DFT results

Q: What does rev-vdW-DF2 give for Ru(tmm)(CO)3 adsorbed on Ru(0001) (tmm: trimethylenemethane) (remark: some starts fell apart, so it may be short-lived)?
A: The shortest adsorbate-surface Ru-Ru bond length is 2.68 angstrom, the closest C(ads)–Ru(surf) contact is 1.96 angstrom, the closest H(ads)–Ru(surf) contact is 1.97 angstrom, the maximum Ru–C bond distance in the adsorbate is 2.23 angstrom, the r_max(C–C), adsorbate-internal bonds is 1.49 angstrom and the maximum C–H bond distance in the adsorbate is 1.16 angstrom.